Calculated properties

According to SevenNet-0 (machine-learned potential), Ba3TaSn2O9 (P4/mmm) has a Hill shear modulus of 74.84 GPa, a modulus of elasticity (Hill average) of 183.9 GPa, a stiffness matrix element C11 of 239.2 GPa, a stiffness matrix element C12 of 68.60 GPa, a stiffness matrix element C13 of 54.66 GPa and a stiffness matrix element C33 of 191.0 GPa.